Simulation summary

V_W near the a-HfO2/1L-WS2 interface, 3.1 Å into the 2D WS2 monolayer from interface 2, 6 S nearest neighbours by HSE06+D3(BJ) (remark: one site in one model; a metastable level; the carrier is trapped on other atoms nearby; not converged with the cell's size; this method missed its lab check; includes rebonding) => optical (+1 → 0) transition level above the monolayer WS2 VBM 1.35 eV, Franck-Condon relaxation energy in charge state 0 after the vertical transition from +1 0.64 eV, optical (0 → +1) transition level above the monolayer WS2 VBM -0.33 eV, Franck-Condon relaxation energy in charge state +1 after the vertical transition from 0 1.03 eV, mass-weighted distortion ΔQ (+1/0) 13.5 amu^½ Å